Q: What does r2SCAN give for intergranular diffusion of Co along the Σ5 (210)[001] symmetrical tilt boundary in fcc Cu (remark: this method missed its lab check)?
A: The segregation energy relative to the most stable site in bulk Cu (negative = favourable) is -0.01 eV.